Computed values

## Fe₂Zr₂GeSb (I4̄2d, #122), in the ferromagnetic phase
v2-sregTM results
magnetic moment: 0.5 μB per atom

## GdOH (R3̄m, #166), (0001) plane strained biaxially by +3%
WC results
magnetic moment: 2.3 μB per atom

## H2MnO2 (C2/m), -2% biaxial strain in the (001) plane
vdW-DF-C09 results
magnetic moment: 0.0 μB per atom

## TiMnAgSe₄ (C2/m, #12), in the AgMnTiS₄ lattice
DFT (PBEsol) results
magnetic moment: 0.0 μB per atom

## PbMnSr (P4/nmm, #129)
DFT (LDA) results
remark: not the ground state
magnetic moment: 1.2 μB per atom

## Ba2FePbS6 (P4/mmm)
DFT (LDA) results
magnetic moment: 0.3 μB per atom

## Cr₃Ge (Fm3̄m, #225)
DFT (PBEsol) results
magnetic moment: 0.4 μB per atom

## NiZn₂Li₃Na₃O₆ (P31m, #157)
DFT (r2SCAN) results
magnetic moment: 0.1 μB per atom